DFT results

Task: estimate the HSE06 on r²SCAN geometries result for an O atom (bonded to 2 In and 2 Ga at 1.85 to 2.52 Å) in amorphous InGaZnO4 (cooled at 3 K/ps) (defect-free, quenched sample 4) (remark: such values missed their lab check; a learned potential made the glass; the sign means little, as η is near 1).
Answer: quadrupole coupling C_Q of ¹⁷O 2.24 MHz

Task: estimate the HSE06 on r²SCAN geometries result for an O atom (bonded to 3 In and 1 Zn; 3.21 Å from the defect) at interstitial H (charge -1; as a hydroxyl; nearest metals Ga at 2.5 Å, In at 2.6 Å, In at 2.7 Å, Ga at 2.8 Å and In at 3.1 Å) in amorphous phase of In-Ga-Zn-O with 4:1:1 cation stoichiometry (remark: such values missed their lab check; a learned potential made the glass; metals trap two of the electrons, and in HSE06 such forms are almost never as stable as charge +1; includes a lasting rearrangement of the glass).
Answer: quadrupole coupling C_Q of ¹⁷O 1.97 MHz

Q: What does r2SCAN meta-GGA give for an O atom (bonded to 3 Ga; 2.72 Å from the defect) at an O vacancy holding two H (charge +2; as one H on metal and a hydroxyl; the missing O was bonded to 3 Ga; nearest metals Ga at 1.8 Å, Ga at 1.9 Å, Ga at 2.4 Å, Ga at 3.1 Å and Ga at 3.5 Å) in Ga2O3 with an amorphous structure (remark: such values missed their lab check; a learned potential made the glass)?
A: The quadrupole coupling C_Q of ¹⁷O is 4.79 MHz and the field-gradient asymmetry η is 0.51.

Q: What does r2SCAN meta-GGA give for an O atom (bonded to 3 In; 2.91 Å from the defect) at an O vacancy (charge 0; the missing O was bonded to 3 In; nearest metals In at 1.7 Å, In at 1.8 Å, In at 2.8 Å, In at 3.3 Å and In at 3.7 Å) in amorphous In-Zn oxide (In:Zn = 2:1) (remark: such values missed their lab check; a learned potential made the glass)?
A: The quadrupole coupling C_Q of ¹⁷O is 2.54 MHz and the field-gradient asymmetry η is 0.63.

Q: What does HSE06 on r²SCAN geometries give for an O atom (bonded to 1 In, 1 Ga and 1 Zn; 2.97 Å from the defect) at an O vacancy holding one H (charge -1; as H on metal; the missing O was bonded to 2 In and 1 Ga; nearest metals In at 1.4 Å, In at 1.8 Å, Ga at 2.3 Å, Zn at 3.4 Å and Zn at 3.4 Å) in amorphous phase of In-Ga-Zn-O with 1:3:2 cation stoichiometry (remark: such values missed their lab check; a learned potential made the glass; metals trap two of the electrons, and in HSE06 such forms are almost never as stable as charge +1)?
A: The quadrupole coupling C_Q of ¹⁷O is 4.65 MHz.

Q: What does HSE06 on r²SCAN geometries give for an O atom (bonded to 3 In and 1 Ga; to 2 In and 1 Ga without the defect; 2.64 Å from the defect) at an O vacancy (charge 0; the missing O was bonded to 1 In, 1 Ga and 2 Zn; nearest metals Zn at 1.7 Å, In at 1.7 Å, Ga at 2.0 Å, Zn at 2.4 Å and Zn at 3.5 Å) in amorphous phase of In-Ga-Zn-O with 2:1:3 cation stoichiometry (remark: such values missed their lab check; a learned potential made the glass; it may ionize in a larger cell; includes a lasting rearrangement of the glass)?
A: The quadrupole coupling C_Q of ¹⁷O is 3.19 MHz.

Q: What does r2SCAN meta-GGA give for an O atom (bonded to 2 In and 2 Zn; 3.21 Å from the defect) (the lower in coupling of 2 such) at an O vacancy holding one H (charge +1; as H on metal; the missing O was bonded to 3 In and 1 Zn; nearest metals Zn at 1.8 Å, In at 2.2 Å, In at 2.3 Å, In at 2.5 Å and In at 3.6 Å) in amorphous phase of In-Ga-Zn-O with 5:1:3 cation stoichiometry (remark: such values missed their lab check; a learned potential made the glass)?
A: The quadrupole coupling C_Q of ¹⁷O is 3.08 MHz and the field-gradient asymmetry η is 0.79.

Task: estimate the HSE06 on r²SCAN geometries result for an O atom (bonded to 1 In, 1 Ga and 1 Zn; 2.72 Å from the defect) at an O vacancy (charge +2; the missing O was bonded to 3 In and 1 Zn; nearest metals In at 2.1 Å, In at 2.4 Å, Zn at 2.5 Å, In at 2.8 Å and Zn at 3.1 Å) in amorphous phase of In-Ga-Zn-O with 2:1:1 cation stoichiometry (remark: such values missed their lab check; a learned potential made the glass; includes a lasting rearrangement of the glass).
Answer: quadrupole coupling C_Q of ¹⁷O 5.22 MHz

Task: estimate the LAK on r²SCAN geometries result for an O atom (bonded to 2 Ga and 1 Zn at 1.83 to 1.93 Å) in amorphous phase of In-Ga-Zn-O with 2:2:1 cation stoichiometry (melt-quench model no. 2, without defects) (remark: such values missed their lab check; a learned potential made the glass).
Answer: quadrupole coupling C_Q of ¹⁷O 4.86 MHz

Q: What does LAK on r²SCAN geometries give for an O atom (bonded to 2 In and 2 Zn at 1.95 to 2.32 Å) in amorphous phase of In-Ga-Zn-O with 4:2:3 cation stoichiometry (melt-quench model no. 5, without defects) (remark: such values missed their lab check; a learned potential made the glass)?
A: The quadrupole coupling C_Q of ¹⁷O is 1.69 MHz.

Q: What does HSE06 on r²SCAN geometries give for an O atom (bonded to 1 In and 2 Ga; 3.45 Å from the defect) at interstitial H (charge +1; as a hydroxyl; nearest metals Zn at 2.5 Å, Zn at 2.5 Å, Zn at 2.5 Å, Ga at 3.2 Å and Ga at 3.2 Å) in amorphous phase of In-Ga-Zn-O with 1:2:1 cation stoichiometry (remark: such values missed their lab check; a learned potential made the glass)?
A: The quadrupole coupling C_Q of ¹⁷O is 6.65 MHz.

Q: What does HSE06 on r²SCAN geometries give for an O atom (bonded to 3 In at 2.07 to 2.13 Å) in amorphous phase of In-Ga-Zn-O with 10:1:1 cation stoichiometry (melt-quench model no. 3, without defects) (remark: such values missed their lab check; a learned potential made the glass)?
A: The quadrupole coupling C_Q of ¹⁷O is 4.02 MHz.

Task: estimate the r2SCAN meta-GGA result for an O atom (bonded to 2 In and 2 Zn; 3.47 Å from the defect) at interstitial H (charge -1; as a hydroxyl; nearest metals Zn at 2.3 Å, In at 2.6 Å, In at 2.8 Å, Zn at 2.9 Å and In at 2.9 Å) in amorphous phase of In-Ga-Zn-O with 5:1:6 cation stoichiometry (remark: such values missed their lab check; a learned potential made the glass; it may ionize in a larger cell; metals trap two of the electrons, and in HSE06 such forms are almost never as stable as charge +1).
Answer: quadrupole coupling C_Q of ¹⁷O 3.06 MHz and field-gradient asymmetry η 0.63

Task: estimate the LAK on r²SCAN geometries result for an O atom (bonded to 1 In and 2 Zn at 1.89 to 2.03 Å) in amorphous phase of In-Ga-Zn-O with 1:1:2 cation stoichiometry (melt-quench model no. 5, without defects) (remark: such values missed their lab check; a learned potential made the glass).
Answer: quadrupole coupling C_Q of ¹⁷O 3.96 MHz

Q: What does LAK on r²SCAN geometries give for an O atom (bonded to 2 In, 1 Ga and 1 Zn; to 1 In, 1 Ga and 1 Zn without the defect; 2.99 Å from the defect) at interstitial H (charge +1; as a hydroxyl; nearest metals In at 2.6 Å, In at 2.7 Å, In at 2.8 Å, Ga at 2.8 Å and In at 2.9 Å) in amorphous phase of In-Ga-Zn-O with 3:1:2 cation stoichiometry (remark: such values missed their lab check; a learned potential made the glass)?
A: The quadrupole coupling C_Q of ¹⁷O is -3.27 MHz.

Q: What does r2SCAN meta-GGA give for an O atom (bonded to 3 Ga at 1.86 to 2.00 Å) in amorphous gallium zinc oxide with an atomic Ga:Zn ratio of 5:1 (melt-quench model no. 2, without defects) (remark: such values missed their lab check; a learned potential made the glass)?
A: The quadrupole coupling C_Q of ¹⁷O is 4.11 MHz and the field-gradient asymmetry η is 0.57.

Q: What does LAK on r²SCAN geometries give for an O atom (bonded to 1 In, 1 Ga and 1 Zn at 1.82 to 2.16 Å) in amorphous phase of In-Ga-Zn-O with 1:1:4 cation stoichiometry (melt-quench model no. 3, without defects) (remark: such values missed their lab check; a learned potential made the glass; the sign means little, as η is near 1)?
A: The quadrupole coupling C_Q of ¹⁷O is 4.45 MHz.